* Na<sub>4</sub>Mg<sub>3</sub>ZnAs<sub>4</sub> in I-42m, No. 121: DFT (LDA) bulk modulus 40 GPa